First-principles data

We ran r2SCAN+rVV10 on SiF4 adsorbed on the bare (110) facet of Mo (molecular adsorption, coverage 0.89 nm⁻²) (remark: at best metastable, as a reacted form is lower in r2SCAN+rVV10) and found that its deformation energy of the surface is 0.12 eV, its deformation energy of the adsorbate is 3.71 eV, its interaction energy of the deformed adsorbate and surface is -4.42 eV, its nonlocal dispersion term of the adsorption energy is -0.36 eV, its zero-point energy change on adsorption is -0.02 eV and its highest harmonic wavenumber of the adsorbate is 908 cm-1.

When a C atom (in CH3; bonded to 3 H, and to 2 Ru of the surface) of reacted SiMe3Cl (split into C2H6Si (on Ru), CH3 (on Ru) and Cl (on Al and Ru)) on clean (110)-oriented RuAl surface (areal coverage of 1.00 per square nanometer) is calculated with r2SCAN ΔSCF on r2SCAN+rVV10 geometries (remark: its lab check passed, but had no case like this; other products may be lower), the core-level C 1s binding energy (from the Fermi level, calibrated to one measured line) is 283.82 eV.

When the reaction SiH3CH3(g) → SiH3* + CH3* (dissociative adsorption) at two neighbouring atoms of a step's edge (bare Si and bare Si) on otherwise H-covered Si(001)-2×1 with unrebonded SB steps (4.73 nm² cell) is calculated with transition-state theory on rev-vdW-DF2//r2SCAN+rVV10 (remark: r2SCAN+rVV10 missed its lab check on barriers; a spin crossing wasn't calculated; its electronic state is in doubt), the log10 of the rate constant of crossing the barrier in s⁻¹ (from the adsorbed state, 400 °C) is 4.0 and the log10 of the rate constant of crossing the barrier in s⁻¹ (from the adsorbed state, 600 °C) is 5.6.

When gas-phase Sn(OAc)⁺ production via e⁻ + Sn(OAc)2 → Sn(OAc)⁺ + OAc + 2e⁻ is calculated with r2SCAN-D4//ωB97X-D3(BJ) (remark: not checked against measurements), the thermochemical threshold energy at 0 K is 10.57 eV.

When TaF2 on Al-terminated Al3Ta(110) is calculated with rev-vdW-DF2 (remark: this method missed its lab check), the formation energy (against Ta(s), HF(g) and H2(g)) is -2.05 eV.

We ran transition-state theory on rev-vdW-DF2//r2SCAN+rVV10 on the etch step *ReCl3 + *Cl → ReCl4(g) (the Re is an adatom, and takes Cl from the terrace) on Re(0001) with 5.7×10¹⁴ Cl/cm² on its terrace (lateral cell area of 1.05 nm²) (remark: not checked against measurements; the products lie above the transition state) and found that its log10 of the rate constant of crossing the barrier in s⁻¹ (25 °C) is 9.5, its log10 of the rate constant of crossing the barrier in s⁻¹ (250 °C) is 10.9 and its log10 of the rate constant of crossing the barrier in s⁻¹ (600 °C) is 11.6.

We ran rev-vdW-DF2 on the reaction CH3N(C)CH3* → N(CH3)2* + C* on Al/Rh-terminated RhAl(110) (remark: this method missed its lab check) and found that its activation barrier from the adsorbed reactant is 1.86 eV.

We ran r²SCAN on H interstitial in amorphous In-Ga-Zn-O (In:Ga:Zn = 1:2:1) (total charge -1, r(In–H) = 1.78 Å, r(H···O) = 2.58 Å to the nearest O) (remark: a learned potential made the glass; this method's wavenumbers just missed their lab check) and found that its highest harmonic wavenumber of H is 1543 cm-1 and its Bader charge of H is -0.40 e.